compound & space group & theory & energy spacing of the two uppermost valence bands [eV] \\
\hline
Y$_2$S$_6$O$_{21}$ & P$\bar{1}$, no. 2 & r2SCAN meta-GGA & 0.00 \\